DFT results

At the r2SCAN+rVV10 level, H2 adsorbed on a full inhibitor layer of pivalic acid (bound by tBuCOOH → C5H9O2* + ½ H2; 3.4 per nm²) on pristine Cu(111) (1.48 nm² supercell) (remark: this method missed its lab check on layers' densities and losses) shows an adsorption energy for molecular (undissociated) adsorption, negative if favourable of -0.24 eV.
According to scalar-relativistic r2SCAN, an isolated pair of neutral Be and Hg atoms (lowest electronic state found, head-on collision, by centre-of-mass energy) (remark: not checked against measurements) has an internuclear separation at closest approach for E = 1 eV of 1.925 Å, an internuclear separation at closest approach for E = 3 eV of 1.689 Å, an internuclear separation at closest approach for E = 10 eV of 1.385 Å, an internuclear separation at closest approach for E = 30 eV of 1.108 Å, an internuclear separation at closest approach for E = 100 eV of 0.835 Å and an internuclear separation at closest approach for E = 300 eV of 0.606 Å.
According to r2SCAN+rVV10, cation-codoped polar orthorhombic ZrO2 containing Y (12.5% of cation sites) and Mo (6.25% of cation sites) (zero stress, single Zr26Y4Mo2O64 SQS cell, homogeneous polarization switching with polar and spacer layers interchanged) has a transition-state volume per cation of 34.74 Å³ and a computed electronic band gap (at the transition state) of 2.23 eV.
According to hybrid DFT (HSE06), As on O's site in alpha-quartz SiO2 (P3221) (net spin 1 μB at charge +2 and 0 μB at charge +1, in a metastable form at charge +2) (remark: the spin is unsure; a lower state was found; such energies were too low in their lab check) has an E_em^vert (e⁻ capture, initial q = +2) of 5.16 eV and a Franck-Condon photoionization energy for hole release from charge +2 of 2.67 eV.
At the PBEsol ΔSCF on r2SCAN+rVV10 geometries level, a C atom (in C2H6N; bonded to 3 H and N; one of 2 alike) of reacted SiH(NMe2)3 (split into C4H13N2Si (on Al and N) and C2H6N (on Al)) on bare AlN(10-10) (coverage 1.08 per nm²) (remark: its lab check passed, but had no case like this; other products may be lower) shows a binding energy E_b of the carbon 1s level with respect to the vacuum level of the surface without adsorbates (calibrated to one measured line) of 290.09 eV.
At the r2SCAN + T-matrix and Boltzmann transport level, Se on Si's site in diamond cubic Si (Fd-3m) (charge +1, 1 unpaired electron, no free-carrier scattering) (remark: this method missed its lab check on dopants that give free carriers; leaves out scattering by the defect's spin or reorientation) shows a defect concentration at which κ_latt(300 K) is 10% below its defect-free value of 3.6e+18 cm⁻³ and a defect concentration at which κ_latt(300 K) is 50% below its defect-free value of 6.8e+19 cm⁻³.
At the DFT (LDA) level, tetragonal P42/nmc Hf0.5Zr0.5O2 with In and Ta substituting 12.5% and 12.5% of the cations, respectively (stress-free, Hf12Zr12In4Ta4O64 SQS supercell, one configuration) (remark: the same calculation in r2SCAN+rVV10 missed its lab check; the tetragonal cell is distorted, and is tetragonal only on average; linear only in small fields) shows a mean strain-clamped static permittivity, electronic plus ionic of 46.9, a smallest principal component of the clamped static dielectric tensor of 19.6, an intermediate principal static dielectric constant (strain-clamped) of 55.1 and a greatest principal value of the static relative permittivity tensor at zero strain change of 66.0.
According to ωB97M-V/SMD//B3LYP-D4, the fourth transition state in the aqueous cleavage of the Si-N bond of Si(NH2)2F-NHSiH3 (a cluster model of silicon nitride) by H3PO4 (1 further explicit water, etchant at 1 mol/L, associative path; at this point: H transfer) has a Wiberg bond index of the Si–N bond to the leaving group of 0.67, a net atomic charge of the silicon centre from intrinsic atomic orbitals of 1.81 e and a leaving-nitrogen IAO charge of -1.20 e.